DFT results

Al3Zr in Pm-3m, Al on Zr's site / PBEsol + dilute-defect thermodynamics (remark: not checked against measurements) / apparent defect formation energy at 300 °C, stoichiometric composition: 1.58 eV / E_f^eff (300 °C, 0.2 at.% excess Al): 0.56 eV / E_f^eff (300 °C, 0.2 at.% excess Zr): 2.43 eV
Al3Ta in I4/mmm, No. 139, missing Al atom (VAl), Wyckoff multiplicity 2, site symmetry 4/mmm, D0_22 structure / PBEsol + dilute-defect thermodynamics (remark: the same calculation in r2SCAN missed its lab check on diffusion in compounds) / apparent defect formation energy at 300 °C, stoichiometric composition: 1.60 eV / E_f^eff (300 °C, 0.2 at.% excess Al): 2.03 eV / E_f^eff (300 °C, 0.2 at.% excess Ta): 1.27 eV
LuSi in Cmcm, No. 63, lutetium antisite on the silicon site paired with silicon interstitial, minimum-energy arrangement from the configurations searched / PBEsol + dilute-defect thermodynamics (remark: not checked against measurements) / apparent defect formation energy at 300 °C, stoichiometric composition: 6.39 eV / E_f^eff (300 °C, 0.2 at.% excess Lu): 4.11 eV / E_f^eff (300 °C, 0.2 at.% excess Si): 7.66 eV
CaSi in Cmcm, Ca vacancy / r2SCAN + dilute-defect thermodynamics (remark: this method missed its lab check on diffusion in compounds; uses lower magnetic states in which it wasn't relaxed) / apparent defect formation energy at 300 °C, stoichiometric composition: 1.41 eV / E_f^eff (300 °C, 0.2 at.% excess Ca): 2.81 eV / E_f^eff (300 °C, 0.2 at.% excess Si): 0.24 eV
Al3V in I4/mmm, interstitial Al, Al-Al dumbbell on Al's site, oriented about ⟨001⟩, D022 structure / PBEsol + dilute-defect thermodynamics (remark: not checked against measurements) / apparent defect formation energy at 300 °C, stoichiometric composition: 4.99 eV / E_f^eff (300 °C, 0.2 at.% excess Al): 4.57 eV / E_f^eff (300 °C, 0.2 at.% excess V): 5.31 eV
NbSi2 in P6_222, No. 180, antisite Si on the Nb sublattice (SiNb) / PBEsol + dilute-defect thermodynamics (remark: not checked against measurements) / apparent defect formation energy at 300 °C, stoichiometric composition: 3.23 eV / E_f^eff (300 °C, 0.2 at.% excess Nb): 6.59 eV / E_f^eff (300 °C, 0.2 at.% excess Si): 0.00 eV
Al3Pt2 in P-3m1, No. 164, antisite Al on the Pt sublattice (AlPt) / RPBE + dilute-defect thermodynamics (remark: not checked against measurements) / apparent defect formation energy at 300 °C, stoichiometric composition: 1.61 eV / E_f^eff (300 °C, 0.2 at.% excess Al): 0.00 eV / E_f^eff (300 °C, 0.2 at.% excess Pt): 3.90 eV
SiTi in Pnma, No. 62, missing Si atom (VSi) / RPBE + dilute-defect thermodynamics (remark: the same calculation in r2SCAN missed its lab check on diffusion in compounds) / apparent defect formation energy at 300 °C, stoichiometric composition: 2.09 eV / E_f^eff (300 °C, 0.2 at.% excess Si): 3.72 eV / E_f^eff (300 °C, 0.2 at.% excess Ti): 0.51 eV
Al3Ni5 in Cmmm, No. 65, missing Ni atom (VNi), site multiplicity 2, site symmetry mmm, a < b / r2SCAN + dilute-defect thermodynamics (remark: this method missed its lab check on diffusion in compounds) / apparent defect formation energy at 300 °C, stoichiometric composition: 1.40 eV / E_f^eff (300 °C, 0.2 at.% excess Al): 1.24 eV / E_f^eff (300 °C, 0.2 at.% excess Ni): 1.56 eV
CoSi in P213, Co vacancy / RPBE + dilute-defect thermodynamics (remark: the same calculation in r2SCAN missed its lab check on diffusion in compounds) / apparent defect formation energy at 300 °C, stoichiometric composition: 1.14 eV / E_f^eff (300 °C, 0.2 at.% excess Co): 1.71 eV / E_f^eff (300 °C, 0.2 at.% excess Si): 0.00 eV
AlSc in Pm-3m, No. 221, native Al interstitial (Al_i), (Al-Al)_Al dumbbell interstitial, ~⟨1-10⟩ orientation / PBEsol + dilute-defect thermodynamics (remark: not checked against measurements) / apparent defect formation energy at 300 °C, stoichiometric composition: 3.29 eV / E_f^eff (300 °C, 0.2 at.% excess Al): 2.80 eV / E_f^eff (300 °C, 0.2 at.% excess Sc): 3.77 eV
SiY in Cmcm, No. 63, antisite Y on the Si sublattice (YSi) / RPBE + dilute-defect thermodynamics (remark: not checked against measurements) / apparent defect formation energy at 300 °C, stoichiometric composition: 4.47 eV / E_f^eff (300 °C, 0.2 at.% excess Si): 6.98 eV / E_f^eff (300 °C, 0.2 at.% excess Y): 0.62 eV
RhSi in Pnma, interstitial Rh, in an open site, not as a dumbbell, lowest such form found / RPBE + dilute-defect thermodynamics (remark: not checked against measurements) / apparent defect formation energy at 300 °C, stoichiometric composition: 3.01 eV / E_f^eff (300 °C, 0.2 at.% excess Rh): 1.51 eV / E_f^eff (300 °C, 0.2 at.% excess Si): 4.35 eV
AlRh in Pm-3m, No. 221, native Rh interstitial (Rh_i), Rh-Rh dumbbell on the Rh site, approximately along ⟨101⟩ / r2SCAN + dilute-defect thermodynamics (remark: not checked against measurements) / apparent defect formation energy at 300 °C, stoichiometric composition: 7.44 eV / E_f^eff (300 °C, 0.2 at.% excess Al): 8.28 eV / E_f^eff (300 °C, 0.2 at.% excess Rh): 6.59 eV
Mo5Si3 in I4/mcm, No. 140, antisite Si on the Mo sublattice (SiMo), site of multiplicity 16 and site symmetry m.. / PBEsol + dilute-defect thermodynamics (remark: not checked against measurements) / apparent defect formation energy at 300 °C, stoichiometric composition: 2.05 eV / E_f^eff (300 °C, 0.2 at.% excess Mo): 3.38 eV / E_f^eff (300 °C, 0.2 at.% excess Si): 0.67 eV
HfAl in Cmcm, Hf on Al's site / RPBE + dilute-defect thermodynamics (remark: not checked against measurements) / apparent defect formation energy at 300 °C, stoichiometric composition: 1.19 eV / E_f^eff (300 °C, 0.2 at.% excess Al): 2.38 eV / E_f^eff (300 °C, 0.2 at.% excess Hf): 0.00 eV